DFT results

According to PBE+D3(BJ), an ultrathin sheet of Ta2PdSe6 (space group C2/m, #12) (1-layer) has a cleavage energy of 0.53 J/m2.
According to rev-vdW-DF2, an ultrathin sheet of NbBiCl (space group P3m1, #156) (N = 3 layers) has a cleavage energy of 0.34 J/m2.